{"formula": "Li3CuO3", "sg": "P42/mnm", "case": "(001) surface", "xc": "r²SCAN+rVV10", "surface formation energy [J/m²]": 0.87}
{"formula": "CuAu8", "sg": "I4/mmm", "case": "(110) surface", "xc": "DFT-r2SCAN", "surface formation energy [J/m²]": 0.99}
{"formula": "TiMnFe₄(210) slab", "sg": "No. 216", "xc": "DFT-r2SCAN", "surface formation energy [J/m²]": 2.40}
{"formula": "AlTi₄N₃(202̄1) slab", "sg": "No. 194", "xc": "DFT-r2SCAN", "surface formation energy [J/m²]": 2.36}
{"formula": "CuNb2Te4", "sg": "Pm", "case": "(10-2) surface", "xc": "r²SCAN+rVV10", "surface formation energy [J/m²]": 0.54}
{"formula": "Fe₁₃Ge₂(401̄) slab", "sg": "No. 12", "xc": "DFT-r2SCAN", "surface formation energy [J/m²]": 2.30}
{"formula": "BaRu₄Sn₆(213) slab", "sg": "No. 121", "xc": "RPBE", "surface formation energy [J/m²]": 0.92}
{"formula": "CeAu₂Al₂(103) slab", "sg": "No. 129", "xc": "DFT-r2SCAN", "surface formation energy [J/m²]": 1.23}
{"formula": "Tl₄Nb₄O₁₃(111) slab", "sg": "No. 216", "xc": "r²SCAN+rVV10", "surface formation energy [J/m²]": 0.88}
{"formula": "TlIn₅Se₇(001) slab", "sg": "No. 11", "xc": "r²SCAN+rVV10", "surface formation energy [J/m²]": 0.34}
{"formula": "LaNi₄B(112̄2) slab", "sg": "No. 191", "case": "ISPIN = 1", "xc": "DFT-r2SCAN", "surface formation energy [J/m²]": 1.71}
{"formula": "Pt₅PbSi(113) slab", "sg": "No. 123", "xc": "DFT-r2SCAN", "surface formation energy [J/m²]": 1.45}
{"formula": "RuSi₁₅B₈P₈(112̄) slab", "sg": "No. 5", "xc": "DFT-r2SCAN", "remark": "perhaps lowered by a distortion", "surface formation energy [J/m²]": 1.67}
{"formula": "Tc₃CoRu₉(101) slab", "sg": "No. 6", "xc": "DFT-r2SCAN", "surface formation energy [J/m²]": 2.66}
{"formula": "YZr₄Ru₅(101̄4) slab", "sg": "No. 166", "xc": "DFT-r2SCAN", "surface formation energy [J/m²]": 2.28}
{"formula": "K2BrCl", "sg": "R-3m", "case": "(10-17) surface", "xc": "DFT-r2SCAN", "surface formation energy [J/m²]": 0.23}
{"formula": "TiTeSe(0001) slab", "sg": "No. 156", "xc": "r²SCAN+rVV10", "surface formation energy [J/m²]": 0.18}
{"formula": "Hf₄TaOs₅(111) slab", "sg": "No. 123", "xc": "DFT-r2SCAN", "surface formation energy [J/m²]": 2.76}
{"formula": "C14 HoOs₂(101̄3) slab", "xc": "DFT-r2SCAN", "surface formation energy [J/m²]": 2.32}
{"formula": "α-BaZn₂As₂(010) slab", "xc": "DFT-r2SCAN", "surface formation energy [J/m²]": 0.66}
{"formula": "cesium pentafluorotellurate(IV) (CsTeF₅)", "sg": "No. 57", "case": "(010) surface", "xc": "r²SCAN+rVV10", "surface formation energy [J/m²]": 0.17}
{"formula": "double perovskite strontium zinc tungstate(111) slab", "sg": "No. 14", "xc": "DFT-r2SCAN", "surface formation energy [J/m²]": 1.10}
{"formula": "lanthanum orthoantimonate (LaSbO₄)", "sg": "No. 14", "case": "(001) surface", "xc": "r²SCAN+rVV10", "surface formation energy [J/m²]": 1.38}
{"formula": "Tb₂MgGa₂(211) slab", "sg": "No. 127", "xc": "DFT-r2SCAN", "surface formation energy [J/m²]": 1.22}
{"formula": "Rb2MoO4", "sg": "Pnma", "case": "(112) surface", "xc": "r²SCAN+rVV10", "surface formation energy [J/m²]": 0.40}
{"formula": "Mg₈Pd₄₀BiSb₇(110) slab", "sg": "No. 139", "xc": "DFT-r2SCAN", "surface formation energy [J/m²]": 1.39}
{"formula": "Be2Sn2AsP3", "sg": "C2", "case": "(10-1) surface", "xc": "r²SCAN+rVV10", "surface formation energy [J/m²]": 1.12}
{"formula": "Cu5Ge", "sg": "R32", "case": "(11-23) surface", "xc": "r²SCAN+rVV10", "surface formation energy [J/m²]": 1.60}
{"formula": "Ba2SiO4", "sg": "Pnma", "case": "(112) surface", "xc": "DFT-r2SCAN", "surface formation energy [J/m²]": 0.68}
{"formula": "Li₂PtGa(210) slab", "sg": "No. 216", "xc": "DFT-r2SCAN", "surface formation energy [J/m²]": 1.09}
{"formula": "Zr₅Al₃N(112̄1) slab", "sg": "No. 193", "xc": "DFT-PBEsol", "surface formation energy [J/m²]": 2.00}
{"formula": "Ba₃MgO(221) slab", "sg": "No. 221", "xc": "r²SCAN+rVV10", "surface formation energy [J/m²]": 0.54}